Simulation summary

r2SCAN meta-GGA gives La16Ir16Si8S in P1, no. 1 (spin polarisation off) an energy of formation of -0.93 eV/atom.